Simulation summary

dried amorphous SiO₂ substrate with exposed, strained silicon sites and 1.4 × 10¹⁴ free OH groups per cm², C atom (bonded to H and 2 N) of intact adsorbed imidazole, θ = 0.69 nm⁻² by r2SCAN on r2SCAN+rVV10 geometries (remark: one small patch, and a learned potential made the glass; the surface is metastable, as it has a lower form) => Bader charge of C (ground state) 1.08 e, Bader charge of C (with the core hole, counting its charge) -0.15 e, adsorbate's gain of Bader electrons with the core hole (which overstates the charge transfer) 0.13